{"compound": "ScZnAlO4 (scandium zinc aluminum oxide)", "space_group": "R3m", "system": "(11-20) face, 8.0 Å thick", "method": "DFT-PBE", "computed minimum direct band gap [eV]": 3.461}
{"compound": "brookite (TiO2)", "system": "(010) face, 9.2 Å thick", "method": "DFT-HSE06", "computed minimum direct band gap [eV]": 4.127, "experiment": "bulk TiO2 (brookite, Pbca): band gap = 3.2 eV (direct)"}